First-principles data

1. NaTaSO2 (P4/mmm), -2% biaxial strain in the (110) plane: DFT-PBE calculated smallest direct gap 1.424 eV
2. Ga2AlBP4 (Cm): B3LYP calculated smallest direct gap 2.577 eV
3. Bi5SbSe4Te5 (Cm), +1.2% biaxial strain in the (001) plane: HSE06@PBE calculated smallest direct gap 0.256 eV
4. thortveitite-type In2Si2O7, +1.2% [100] uniaxial strain: HSE06@PBE calculated smallest direct gap 4.681 eV